Calculated properties

According to ωB97M-V//r²SCAN+rVV10 with a CCSD(T) cluster correction, the reaction O-H* + MoOCl4 → O-MoOCl3* + HCl (first ligand exchange) on α-cristobalite SiO$_2$(101) with 4.9 single Si-OH groups per nm² (cell cross-section 1.63 nm² parallel to the surface) (remark: r2SCAN+rVV10 missed its lab check on barriers) has an activation barrier relative to the adsorbed state of 0.75 eV, an activation energy of the reverse reaction starting from the adsorbed products of 0.57 eV and an overall barrier height, largest energy difference between any state and a later, higher one, counting desorption of 0.79 eV.